Task: estimate the r²SCAN+rVV10 result for cubic HgPb₇ (Fm3̄m, No. 225).
Answer: D_calc 11.62 g/cm³, energy relative to the most stable decomposition products 9 meV atom⁻¹, energy of cohesion 2.80 eV per atom and total DOS at the Fermi energy 0.40 per eV per atom

Task: estimate the r2SCAN meta-GGA result for triclinic Cs₈Mg₄(TeO₄)(SeO₄)₇·24H₂O (P1, No. 1).
Answer: D_calc 3.00 g/cm³, energy relative to the most stable decomposition products 6 meV atom⁻¹ and energy of cohesion 3.73 eV per atom